## RbMg4PAs2 in P4/mmm, #123
MACE-MPA-0 (machine-learned potential) results
second-order elastic constant C44: 7.33 GPa
Hill-averaged Poisson ratio: 0.249
polycrystalline longitudinal elastic wave velocity v_l: 3.821 km/s
transverse elastic wave velocity in the polycrystal: 2.208 km/s
θ_D from elastic constants: 247.9 K